DFT results

Task: estimate the B3LYP-D4/C-PCM result for the second activated complex formed as water breaks the Si–O bond of Si(OSiH3)F2-OSiH3 (a cluster mimicking SiO2) in an aqueous medium (1 further explicit water, in pure water, associative path; at this point: 2 H transfers).
Answer: Si–O(leaving group) distance 1.740 Å and magnitude of the unstable-mode frequency 173 cm⁻¹

Q: What does B3LYP-D4/C-PCM give for the fourth intermediate in the aqueous cleavage of the Si-O bond of SiF3-OAl(OH)3⁻ (a cluster model of a silicate of Al) by OH⁻ (3 further explicit waters, etchant at 1 mol/L, associative path; at this point: adduct) (remark: continuum solvation is poor at so high a charge)?
A: The Si–O(leaving group) distance is 1.781 Å.

Task: estimate the B3LYP-D4/C-PCM result for the second intermediate in the aqueous cleavage of the Si-O bond of Si(OH)3-OB(OH)3⁻ (a cluster model of borosilicate glass) by HF2⁻ with NH4⁺ (3 further explicit waters, etchant at 1 mol/L, its parts already together, associative path; at this point: adduct).
Answer: Si–O(leaving group) distance 2.047 Å, new-bond length d(Si–F) 1.681 Å and angle of the new bond relative to the bond to the leaving group 177 °